Simulation summary

amorphous SiO2 with 4.1 OH per nm², etch step (*O)2SiF2 + HF(g) + HF(g) → (*O)SiF3 + *OH + HF(g) (HF breaking the Si-O back bond, with a second HF as the proton's relay), at a site where one Si atom starts bonded to F at 1.58, F at 1.58, O at 1.59, O at 1.61 Å, 1.45 nm² cell | ωB97M-V//r2SCAN+rVV10 with a CCSD(T) cluster correction (remark: not checked against measurements; one patch of a glass that a learned potential made; one site of one small amorphous model; the reference surface relaxed to a lower form; the surface is metastable, as it has a lower form) | co-adsorption energy of both molecules before reaction (negative if bound): -0.98 eV | net reaction energy including product desorption, relative to the separated reactants: -0.24 eV | energy of reaction from the isolated reactants to the adsorbed products, without desorption: -0.89 eV